First-principles data

| formula | symmetry | system | theory | remark | result |
|---|---|---|---|---|---|
| 4H-carborundum | - | interstitial platinum (Pt_{i}), in the lowest-energy configuration along its migration path | HSE06 | not checked against measurements | lowest principal value of the elastic dipole (positive if it expands the crystal) (charge 0) 20.3 eV; middle principal value of the elastic dipole (positive if it expands the crystal) (charge 0) 29.4 eV; highest principal value of the elastic dipole (positive if it expands the crystal) (charge 0) 44.4 eV |
| alpha-aluminum(III) oxide | No. 167 | germanium-vacancy pair (Ge_{Al}–V_{O}), most stable geometry for each charge state | r2SCAN | not checked against measurements | lowest principal value of the elastic dipole (positive if it expands the crystal) (charge -1, Fermi level at the valence band top) 6.5 eV; middle principal value of the elastic dipole (positive if it expands the crystal) (charge -1, Fermi level at the valence band top) 18.4 eV; highest principal value of the elastic dipole (positive if it expands the crystal) (charge -1, Fermi level at the valence band top) 19.8 eV |